Computed values

We ran HSE06 on a sheet of WMoO6 and found that its calculated smallest valence-to-conduction band gap at the same k-point is 3.831 eV and its directional harmonic mean hole mass ⟨1/mh*⟩⁻¹ is 1.117 m_e.

When CaAg6Sb2 [P4/mmm] is calculated with HSE06 (remark: doubtful), the G_VRH is 16.25 GPa, the Young's modulus (Voigt–Reuss–Hill average) is 44.65 GPa, the single-crystal elastic constant C11 is 79.71 GPa, the single-crystal elastic constant C33 is 98.42 GPa, the Poisson's ratio from the Hill-averaged bulk and shear moduli is 0.374 and the longitudinal wave velocity of the polycrystalline aggregate is 3.212 km s⁻¹.

When C12H32N2S9 [C2] is calculated with r²SCAN+D3(BJ), the mean atomic volume is 11.5 Å3/atom.

When RbAuF6 [R-3] is calculated with HSE06 (remark: doubtful: two programs disagree under PBEsol), the mean nearest-neighbour distance is 2.046 angstrom.

When Pd2Ni7 [P-31m] is calculated with WC, the density of states within about 0.2 eV of the Fermi energy is 1.687 states/eV per atom, the degree of spin polarisation around EF is -78.94 % and the maximum local spin moment is 0.727 μB.

We ran r²SCAN+D3(BJ) on 1T-NbSe2 [P-3m1] (+4.5% shear strain between [0001] and [11-20]) and found that its density of states within about 0.2 eV of the Fermi energy is 0.591 states/eV per atom, its average electron speed at the Fermi level is 4.619 10⁵ m/s, its ΔE vs. the undeformed cell is 2.486 meV/atom and its shear stress σs is 0.800 GPa.

We ran GGA-PBEsol on SnAg2CaSe4 [I-42m] and found that its mean atomic volume is 28.4 Å3/atom.

We ran v2-sregTM on NiPdBa2Sb2 [P-6m2] ((0001)-plane biaxial strain: +1.2%) and found that its calculated energy gap is 0.00 eV.